Computed values

Compound  Functional  Remark  Cahill–Pohl κ$_{min}$ at 300 K [W/(m·K)]  Cahill minimum lattice thermal conductivity κ$_{min}$ at high temperature [W/(m·K)]  Longitudinal sound speed c$_{L}$ [km s⁻¹]  Transverse sound velocity [km s⁻¹]
melt-quenched amorphous Se-S-Ge-Sb (24 at.% S, 23 at.% Ge and 6 at.% Sb, balance Se)  r²SCAN+rVV10  a learned potential made the glass; its conductivities tend to be high  0.25  0.25  2.09  1.14
melt-quenched amorphous Te-Ge-S (19 at.% Ge and 7 at.% S, balance Te)  r²SCAN+rVV10  a learned potential made the glass; its conductivities tend to be high  0.23  0.23  2.14  1.14